Simulation summary

mTASK gives VCu (space group P4/mmm) a DOS within ~0.2 eV of EF of 1.030 states/eV per atom and an avg. Fermi velocity vF of 4.133 10⁵ m/s.

DFT-r2SCAN gives Ta4IrRhCo2 (space group Amm2) a DOS within ~0.2 eV of EF of 0.849 states/eV per atom.